DFT results

Task: estimate the HSE06 with spin–orbit coupling result for holes in N₂SrZn₂ (P3̄m1).
Answer: 600 K Seebeck coefficient when doped to 1e+18 carriers per cubic centimeter 652 μV/K, 600 K Seebeck coefficient when doped to 1e+19 carriers per cubic centimeter 454 μV/K, 600 K Seebeck coefficient when doped to 1e+20 carriers per cubic centimeter 264 μV/K and 600 K Seebeck coefficient when doped to 1e+21 carriers per cubic centimeter 113 μV/K